* tetragonal MnCo3 (space group P4/mmm): vdW-DF2 calculated electronic band gap 0.00 eV
* tetragonal Ca2MgAg4In3 (space group P-4m2): PBEsol+D3(BJ) density of electronic states g(E) within roughly 0.2 eV on either side of the Fermi level 0.539 states/eV per atom
* orthorhombic PdAgCuO4 (space group Imma): DFT (PBEsol) density of electronic states g(E) within roughly 0.4 eV on either side of the Fermi level 0.475 states/eV per atom
* GaAl2Bi3 (space group P3m1), on the lattice of GaAl2Sb3: r2SCAN0 calculated minimum vertical band gap 0.998 eV